* Ti2Si3 in P6_3/mmc, #194: PET-OMat-S (machine-learned potential) E_form -0.4 eV/atom
* NaGeSb in P3m1, #156: BEEF-vdW E_form -0.2 eV/atom
* ZnAl2SnSb4 in I-42m, #121: PET-OMAD-S (machine-learned potential) E_form -0.1 eV/atom
* AgPdCuSn in I-4m2, #119: MACE-MPA-0 (machine-learned potential) E_form -0.2 eV/atom
* NaAuS3 in C2/c, #15: PET-OMat-S (machine-learned potential) E_form -0.4 eV/atom
* BaSrCdMoO6 in F-43m, #216: DFT (PBEsol) E_form -2.3 eV/atom
* LaHCl2 in P6_3/mmc, #194: HSE06+D3(BJ) E_form -2.1 eV/atom
* Sr2SiO4 in Fddd: MACE-MPA-0 (machine-learned potential) E_form -3.1 eV/atom; vs lab value: Sr2SiO4 (phase not stated): formation enthalpy -2304.5 kJ/mol (298 K)
* ReVB2 in Amm2, #38: PET-OMat-S (machine-learned potential) E_form -0.6 eV/atom
* Cs3Li3P2 in R-3m, #166: PET-OMat-S (machine-learned potential) E_form -0.4 eV/atom
* LaGaSi in Pmmm, #47: hybrid DFT (HSE06) E_form -0.8 eV/atom
* InB3As2Sb2 in P-4m2: AM05 (remark: doubtful: it includes the strain energy of another functional's geometry) E_form 0.3 eV/atom
* MgHg5S2Te4 in P3m1, #156: MACE-MPA-0 (machine-learned potential) E_form -0.3 eV/atom
* CsKAuP in P2_1/m, #11: DFT (r2SCAN) E_form -0.6 eV/atom
* Zr2Zn3Ga in Pmm2, #25: hybrid DFT (HSE06) (remark: doubtful: it includes the strain energy of another functional's geometry) E_form -0.4 eV/atom
* Zn3CdSTe3 in Cm, #8: hybrid DFT (HSE06) E_form -0.7 eV/atom
* Ti3Te5Se in R3: rVV10 E_form -0.7 eV/atom
* TaFeRh2 in P4/mmm, #123: hybrid DFT (HSE06) (remark: doubtful) E_form -0.6 eV/atom
* L12 Cu3Al in Pm-3m: hybrid DFT (HSE06) E_form -0.2 eV/atom; vs lab value: Cu3Al (phase not stated): formation enthalpy -16.8 kcal/mol (298 K)
* Ta2AuAl in Cmm2, #35: optB88-vdW E_form -0.2 eV/atom
* Cs2KLa3Se6 in C2/m: PET-MAD-S 1.6 (machine-learned potential) E_form -2.1 eV/atom
* PbZn3TeSe3 in Pm, #6: DFT-LDA E_form -0.4 eV/atom
* Ba3Sn2S7 in I4/mmm, #139: DFT (PBEsol) E_form -1.3 eV/atom
* Hf3ZrTa4N4 in I4mm, #107: BEEF-vdW E_form -1.1 eV/atom